Calculated properties

Task: estimate the PW6B95-D3(BJ)//ωB97X-D3(BJ) result for the gas-phase oxidative-addition pathway from Ir(CH2CHCH2)(CO)2 + CH4 to IrH(CH2CHCH2)(CH3)(CO)2 (remark: the same calculation in ωB97M-V missed its lab check on transition metals' reaction enthalpies).
Answer: ΔrH(298 K) 60.0 kJ/mol

Task: estimate the PBEsol on HSE06 geometries result for the Zn_Al-C_Al associate in corundum (Al2O3) (q = -1, S = 1/2, approximately C1 symmetry).
Answer: sum of Al atomic spin populations 0.06 electrons, sum of C atomic spin populations 0.62 electrons, sum of O atomic spin populations 0.31 electrons and sum of Zn atomic spin populations 0.00 electrons

Task: estimate the RPBE//rev-vdW-DF2 result for SiH3SiH2SiH2(ads) on Si-terminated t-MoSi2(112) (Br precoverage = 6.5 nm⁻²) (supercell area of 1.24 nm²) (remark: the same calculation in rev-vdW-DF2 missed its lab check on clean surfaces; the surface itself rearranges; the layer rearranges into a higher form than its reference, and a lower one may exist; the layer has a lower arrangement that the search missed).
Answer: formation energy w.r.t. SiH4(g) + H2(g) 1.25 eV and weakening of adsorption relative to the clean surface (positive if weaker) 1.44 eV

Q: What does r2SCAN give for a Zn atom (bonded to 4 O; 2.27 Å from the defect) at an O vacancy holding one H (charge -1; as H on metal; the missing O was bonded to 2 In and 2 Zn; nearest metals Zn at 1.7 Å, In at 2.2 Å, Zn at 2.3 Å, In at 2.6 Å and Zn at 3.7 Å) in amorphous InGaZnO_x (In/Ga/Zn molar ratio 3/1/1) (remark: not checked against measurements; a learned potential made the glass; it may ionize in a larger cell; metals trap two of the electrons, and in HSE06 such forms are almost never as stable as charge +1; without the cell's charged background, about 0.2 eV higher per unit of positive charge; with the core hole its sign may differ)?
A: The initial-state ΔBE(Zn 1s) vs. the Zn mean in the defect-free film is 0.35 eV and the Zn 1s BE shift (initial state only, same atom, defective minus pristine) is 0.03 eV.

Task: estimate the rev-vdW-DF2 result for one Ga atom on free-standing monolayer 1H-TaS2 with O in place of one S of the upper face (at the transition state for passing through).
Answer: energy cost of deforming the sheet 4.85 eV

Q: What does rev-vdW-DF2//r²SCAN+rVV10 give for the reaction Al(OH)2* + F* + H2O(g) → Al(OH)3* + HF(g) at a top Al atom (originally bonded to 6 F) on (01-12) surface of α-AlF3 at its hexacoordinate site (1.92 nm² supercell) (remark: not checked against measurements; a state may be metastable)?
A: The ΔE_uptake of the ligand is 0.13 eV.

Task: estimate the r²SCAN+rVV10 result for the TiO2-terminated (001) face of tetragonal SrTiO3, bare to begin with, after each of 2.5 O per nm² is replaced by 2 Br (1.21 nm² supercell) (remark: a rebuilt layer, which a real surface needn't reach).
Answer: average Bader charge on added Br atoms coordinated to 2 Ti -0.60 e and average Br–Ti bond length of added Br bonded to 2 Ti 2.634 Å

Q: What does r²SCAN on r²SCAN+rVV10 geometries give for intact adsorbed ScCp3 on bare (111)-oriented copper surface (at a coverage of 1.14/nm²) (remark: partly dissociated, with a bond stretched by over 18%)?
A: The Φ_(surface+adsorbate) is 3.31 eV.

Task: estimate the PBEsol ΔSCF on r²SCAN geometries result for the Te_Si-Te_Si associate in c-Si (charge 0, atom: Te with 6 Si at 2.58 to 3.30 Å and 1 Te at 3.32 Å, part of the defect) (remark: such values missed their lab check, which had only other elements; one k-point can split like atoms by about 0.3 eV; less sure, as charge may have moved towards the hole).
Answer: Te 3d core-level binding energy shift relative to substitutional Te on the Si site in charge state +2 -1.93 eV

Q: What does r²SCAN on r²SCAN+rVV10 geometries give for a free-standing (-111) slab of monoclinic (P21/c) HfO2 with 6 cation layers (with 2 H2O taken up on each face, doped with 1 La for Hf and 1 interstitial H per 44 Å² cell, dopants in the second cation layer) (remark: the same calculation in r2SCAN+rVV10 missed its lab check)?
A: The segregation energy relative to the film center (negative if favorable) is -0.046 eV per La.

Q: What does HSE06 give for the V_Zn-N_O associate in zincite (ZnO) (total magnetic moment 2 μB for q = -1 and 1 μB for q = -2) (remark: one charge is never the lowest (negative U))?
A: The mass-weighted lattice relaxation ΔQ between the -1 and -2 charge states is 2.55 amu^½ Å and the peak atomic displacement for the -1/-2 charge-state pair is 0.19 Å.

Q: What does B3LYP-D4/C-PCM with no outer waters give for aqueous [VF5(H2O)]⁻ (octahedral, doublet)?
A: The minimum vanadium-to-fluorine bond distance is 1.793 Å, the longest V–F bond length is 1.861 Å and the V–OH₂ distance is 2.175 Å.

Q: What does r2SCAN give for As incorporated on the Si sublattice where Si-terminated NiSi2(111) meets Ta-terminated WC-type TaN(0001) in a coincidence lattice (substituting on the most compressed Si site, one solute atom per 0.88 nm², matched at 7:12 surface cells, rotated by 10.9°, TaN strained by -1% and -1%) (remark: not checked against measurements; an idealized interface, with no sites tried inside the TaN)?
A: The E_seg relative to a substitutional site in bulk NiSi2 (negative if bound) is 0.20 eV.

Q: What does r2SCAN give for P_S in zinc blende ZnS (charge +3, C1 symmetry, atom: the defect's P, with 2 S and 2 Zn as neighbours) (remark: the defect has a further local mode, which wasn't calculated; the cell may be too small)?
A: The largest principal self-force constant with all other atoms frozen is 15.0 eV/Å², the second-largest eigenvalue of the single-atom Hessian (all other atoms frozen) is 12.2 eV/Å² and the on-site force constant along the softest direction (all other atoms fixed) is 9.35 eV/Å².

Q: What does PBEsol at r²SCAN's lattice give for the F_O-C_O associate in bixbyite In2O3 [Ia-3] (charge +1, C1 symmetry, local vibrational mode: the 2nd highest of 3) (remark: its lab check passed, but had no case like this; may lie within the host's longitudinal optical band)?
A: The vibrational frequency in the harmonic approximation is 656 1/cm.

Q: What does r²SCAN on HSE06 geometries give for B on Mg's site next to Sc on Mg's site in MgO [Fm-3m] (charge -1, spin 1/2, about Cs symmetry, nucleus: Sc with 6 O at 2.05 to 2.41 Å and 1 B at 2.38 Å, part of the defect, 2.38 Å from the atom with the most spin) (remark: not checked against measurements)?
A: The e²qQ/h of ⁴⁵Sc is -15.8 MHz.

Q: What does RPBE//rev-vdW-DF2 give for the reaction SiHI3* → SiI3* + H* on Si-terminated Mo5Si3(110) (remark: it probably has a faster way to split; DFT didn't follow the whole path)?
A: The Ea,app (from the gas-phase reactant) is 0.74 eV.

Q: What does rev-vdW-DF2 give for an ordered monolayer of the alcohol C10H5F17O (R-OH → RO* + ½ H2, R = 1H,1H,2H,2H-perfluorodecyl) on uncoated TiN(100) substrate (coverage 3.2 molecules nm⁻², 2 per surface cell) (remark: this kind of calculation missed its lab check; such changes were mostly too negative)?
A: The work function difference (coated minus uncoated) is 0.82 eV.

Task: estimate the r²SCAN+rVV10 result for a short-circuited CoSi2(001)/Hf0.5Zr0.5O2(001)/CoSi2(001) capacitor with a ferroelectric Pca2_1 film and Si-terminated electrodes (8 cation planes thick, ordered alloy, fluorite-type CoSi2 strained to fit the film, abrupt single-domain model, polarization counted from cubic fluorite, with 1/2 H added for each outermost cation at its top interface, polarized toward the top interface, planes counted from the interface that the polarization points away from) (remark: not checked against measurements; the electrode is strained by up to 5.1%).
Answer: cation ⟨q_Bader⟩ in cation layer 7 2.66 e and cation ⟨q_Bader⟩ in cation layer 8 2.36 e

Q: What does HISS give for C on O's site with added H near the interface of amorphous SiO2 on amorphous InGaZnO4 (model 2) (1.9 Å into the amorphous InGaZnO4 from interface 1) (remark: one site in one model; includes a wider rearrangement of the stack; an unsure charge correction; the passivant doesn't stay bonded at the defect; its depth differs with its charge; not checked against measurements)?
A: The energy change on passivation, atoms exchanged with H2 molecules, Fermi level at midgap of amorphous InGaZnO4 (negative if exothermic) is -2.09 eV.

Q: What does LAK on r²SCAN geometries give for an O atom (bonded to 1 In and 2 Zn at 1.97 to 2.11 Å) in non-crystalline In-Zn oxide of metal composition In:Zn = 1:1 (undefected host, quenched structure no. 7) (remark: such values missed their lab check; a learned potential made the glass; the sign means little, as η is near 1)?
A: The electric quadrupole coupling constant C_Q of the O-17 nucleus is -3.41 MHz.

Q: What does HSE06 give for the V_C-Ga_Si associate in 4H-SiC (4H polytype, charge 0, spin 1/2, on the hexagonal site of Si and the quasi-cubic site of C, about Cs symmetry, nucleus: Si with 4 C at 1.88 to 1.89 Å, 3.03 Å from the atom with the most spin, mean of 2 alike)?
A: The site spin magnetisation (Voronoi-cell integration) is 0.018 electrons, the integrated s spin density inside the atomic PAW sphere is 0.003 electrons, the site-projected net spin of p character (PAW sphere) is 0.007 electrons and the atomic d spin population ρd (PAW sphere) is 0.002 electrons.

Task: estimate the PBEsol on rescaled r²SCAN geometries result for a freestanding NW (wire axis ∥ [110], D = 1.28 nm) of cubic HfN (hafnium nitride) [Fm-3m] (one 36-atom Hf18N18 unit per period, alternative magnetic configuration with atomic moments totaling 0.16 μB, the largest 0.24 μB).
Answer: E − E_ref per 36-atom cell (ref. = spin state with local moments up to 0.2 μB and a summed moment of 0.1 μB) -0.003 eV

Q: What does HSE06 on r²SCAN geometries give for an O atom (bonded to 2 In and 1 Ga; 2.77 Å from the defect) at an O vacancy (charge 0; the missing O was bonded to 2 In and 1 Ga; nearest metals Ga at 1.6 Å, In at 1.7 Å, In at 2.7 Å, In at 2.9 Å and Ga at 3.4 Å) in non-crystalline In-Ga oxide of metal composition In:Ga = 1:2 (remark: such values missed their lab check; a learned potential made the glass; the sign means little, as η is near 1)?
A: The electric quadrupole coupling constant C_Q of the O-17 nucleus is 5.61 MHz.

Q: What does DD-PBE0 on HSE06 geometries give for the F_i-Fe_Ga associate in wurtzite GaN [P6_3mc] (Q = -1, S = 5/2, point group ~Cs)?
A: The sum of F atomic spin populations is 0.07 electrons, the sum of Fe atomic spin populations is 4.10 electrons, the sum of Ga atomic spin populations is 0.10 electrons and the sum of N atomic spin populations is 0.74 electrons.

Q: What does r2SCAN give for the cubic intermetallic CoAl(211) surface [Pm-3m] (topmost Al site, optimized 1×1 slab, 16.1 Å thick, cut between layers with spacing d = 1.15 Å, Co + Al termination at both top and bottom)?
A: The outward displacement from the ideal bulk position is -0.01 Å, the in-plane shift Δr∥ from the bulk lattice site is 0.07 Å, the Bader charge is 1.41 e and the shortest Al-Co interatomic distance is 2.404 Å.

Q: What does HSE06 give for Pd on Si's site in HfSiO4 [I41/amd] (remark: less sure for a partly filled d or f shell; the host's gap may be too narrow)?
A: The triple acceptor level (2-/3-) above Ev is 5.16 eV, the triple acceptor level (2-/3-) below Ec is 2.08 eV, the transition level (3-/4-) above Ev is 5.91 eV and the transition level (3-/4-) below Ec is 1.33 eV.

Q: What does r²SCAN molecular dynamics give for one impact of a neutral 50 eV Ar atom on restructured bare β-Si3N4(0001) surface (normally incident, aimed 0.67 Å from N at depth 0.5 Å and 1.64 Å from Si at depth 0.9 Å, substrate temperature 0 K, depths relative to the highest substrate atom, negative above it) (remark: one trajectory, not a mean)?
A: The ΔE_pot at 0.8 fs is 0.00 eV, the ΔE_pot at 5 fs is 0.23 eV, the ΔE_pot at 9.2 fs is 2.13 eV, the ΔE_pot at 13.6 fs is 9.83 eV, the ΔE_pot at 18.7 fs is 16.66 eV and the ΔE_pot at 24.7 fs is 18.50 eV.

Task: estimate the HSE06 ΔSCF on r²SCAN geometries result for the V_O-F_O associate in tetragonal ZrSiO4 [I4_1/amd] (charge -1, atom: Zr with 6 O at 2.12 to 2.30 Å and 1 F at 2.28 Å, 2.3 Å from the defect) (remark: such values missed their lab check, which had only other elements; less sure, as charge may have moved towards the hole).
Answer: Zr 3d core-level shift (CLS) referenced to the ideal bulk crystal -1.77 eV

Q: What does binary-encounter-Bethe (BEB) theory on G0W0 levels//ωB97X-D3(BJ) give for gaseous Si(NMe2)(OMe)3 (name: (dimethylamino)trimethoxysilane) (remark: not checked against measurements)?
A: The total EI cross section (70 eV) is 25.4 Å², the total EI cross section (100 eV) is 25.1 Å², the total EI cross section (200 eV) is 20.4 Å², the total EI cross section (500 eV) is 12.2 Å² and the total EI cross section (1000 eV) is 7.41 Å².

Task: estimate the PBEsol with a finer k-mesh on r²SCAN+rVV10 geometries result for a shorted capacitor with a tetragonal PbTiO3 (001) ferroelectric layer (P4mm) on SrRuO3(001) with SrO termination and under Ag(001) (TiO2-ended film 17 cation planes thick, cubic perovskite SrRuO3 and fcc Ag in-plane matched to the film, abrupt single-domain, down-polarized state reached by spontaneous switching from up) (remark: the same calculation in HSE06 missed its lab check; the top electrode is strained by up to 5.0%; sensitive to the k-mesh; carriers spilled into the film in r2SCAN+rVV10, so barriers and fields reflect a pinned band edge, not the interface).
Answer: Φn (P pointing away from the interface) 0.85 eV, φBn at the interface where P points from the film into the electrode -0.25 eV, depth of the valence-band maximum below the electrode Fermi level (P away from the interface) 0.78 eV and p-type Schottky barrier with polarisation pointing towards the interface 1.88 eV

Q: What does r2SCAN give for an O atom (bonded to 2 In, 1 Ga and 1 Zn; 2.90 Å from the defect) at an O vacancy (charge 0; the missing O was bonded to 2 In and 2 Zn; nearest metals In at 1.6 Å, Zn at 1.8 Å, In at 2.3 Å, Zn at 2.5 Å and Zn at 3.4 Å) in amorphous InGaZnO_x (In/Ga/Zn molar ratio 2/1/3) (remark: such values missed their lab check; a learned potential made the glass)?
A: The electric quadrupole coupling constant C_Q of the O-17 nucleus is 1.73 MHz and the EFG asymmetry parameter η is 0.28.